Simulation summary

Q: What does PBEsol on HSE06 geometries give for the Zr<sub>Al</sub>–C<sub>Al</sub> center in corundum (alumina) (charge -1, spin 1/2, about C1 symmetry, nucleus: O with 3 Al at 1.76 to 1.84 Å, 2.49 Å from the atom with the most spin) (remark: this charge is never the stable one)?
A: The ¹⁷O A<sub>iso</sub> is -39.2 MHz, the ¹⁷O dipolar hyperfine coupling T (A∥ = a<sub>iso</sub> + 2T) is -8.03 MHz, the nuclear quadrupole coupling constant of ¹⁷O is 2.21 MHz and the N↑ − N↓ in the atom's Voronoi cell is 0.052 electrons.

Task: estimate the r2SCAN on HSE06 geometries result for the Hf<sub>Zr</sub>–F<sub>O</sub> center in baddeleyite (zirconia) (charge 0, spin 1/2, on the O site with 3 Zr at a mean 2.09 Å, about C1 symmetry, nucleus: O with 4 Zr at 2.14 to 2.28 Å, 2.21 Å from the atom with the most spin) (remark: in a test radical the isotropic part was over 25% off the all-electron value).
Answer: ¹⁷O A<sub>iso</sub> -2.67 MHz and ¹⁷O dipolar hyperfine coupling T (A∥ = a<sub>iso</sub> + 2T) -5.54 MHz

Q: What does PBEsol on HSE06 geometries give for the S<sub>O</sub>–Ba<sub>Hf</sub> center in monoclinic hafnium oxide (charge -1, spin 1/2, on the O site with 3 Hf at a mean 2.08 Å, about C1 symmetry, nucleus: O with 3 Hf at 2.10 to 2.15 Å, 2.54 Å from the atom with the most spin) (remark: this charge is never the stable one)?
A: The ¹⁷O A<sub>iso</sub> is -11.3 MHz, the ¹⁷O dipolar hyperfine coupling T (A∥ = a<sub>iso</sub> + 2T) is -8.92 MHz, the nuclear quadrupole coupling constant of ¹⁷O is 1.37 MHz and the N↑ − N↓ in the atom's Voronoi cell is 0.058 electrons.

Task: estimate the DD-PBE0 on HSE06 geometries result for Mn<sub>Ga</sub> in monoclinic gallium oxide (charge -1, spin 5/2, on the Ga site with 6 O at a mean 2.00 Å, about Cs symmetry, nucleus: O with 2 Ga at 1.80 to 1.89 Å and 1 Mn at 2.09 Å, 2.09 Å from the atom with the most spin, mean of 2 alike).
Answer: ¹⁷O A<sub>iso</sub> -8.40 MHz, ¹⁷O dipolar hyperfine coupling T (A∥ = a<sub>iso</sub> + 2T) -1.11 MHz, nuclear quadrupole coupling constant of ¹⁷O -4.81 MHz and N↑ − N↓ in the atom's Voronoi cell 0.060 electrons

Task: estimate the r2SCAN on HSE06 geometries result for Ga on Si's site next to Zr on Si's site in α-quartz SiO2 (space group P3221) (charge 0, spin 1/2, about C1 symmetry, nucleus: O with 1 Ga at 1.93 Å and 1 Zr at 2.05 Å, with the most spin) (remark: HSE06, which gave the structure, may spread the hole too far; in a test radical the isotropic part was over 25% off the all-electron value).
Answer: ¹⁷O A<sub>iso</sub> -80.6 MHz and ¹⁷O dipolar hyperfine coupling T (A∥ = a<sub>iso</sub> + 2T) -107 MHz

Task: estimate the PBEsol on HSE06 geometries result for the Ga<sub>Hf</sub>–C<sub>O</sub> center in ordered Hf<sub>0.5</sub>Zr<sub>0.5</sub>O<sub>2</sub> (space group #7) (polar orthorhombic phase, Hf and Zr in alternate (001) planes, charge 0, spin 1/2, on the O site with 2 Hf and 1 Zr at a mean 2.11 Å, about C1 symmetry, nucleus: O with 2 Zr at 2.03 to 2.16 Å and 1 Hf at 2.07 Å, 2.7 Å from the atom with the most spin) (remark: this charge is never the stable one).
Answer: ¹⁷O A<sub>iso</sub> -10.9 MHz, ¹⁷O dipolar hyperfine coupling T (A∥ = a<sub>iso</sub> + 2T) -5.37 MHz, nuclear quadrupole coupling constant of ¹⁷O 1.23 MHz and N↑ − N↓ in the atom's Voronoi cell 0.037 electrons

Task: estimate the HSE result for Ag<sub>Ti</sub> in rutile (titanium dioxide) (charge 0, spin 1/2, about D2h symmetry, nucleus: O with 2 Ti at 1.92 to 2.01 Å and 1 Ag at 2.01 Å, 2.01 Å from the atom with the most spin, mean of 4 alike) (remark: this charge is never the stable one).
Answer: ¹⁷O A<sub>iso</sub> -12.9 MHz, ¹⁷O dipolar hyperfine coupling T (A∥ = a<sub>iso</sub> + 2T) -6.53 MHz, nuclear quadrupole coupling constant of ¹⁷O -8.55 MHz, η<sub>EFG</sub> 0.43, N↑ − N↓ in the atom's Voronoi cell 0.036 electrons and integrated s spin density inside the atomic PAW sphere 0.002 electrons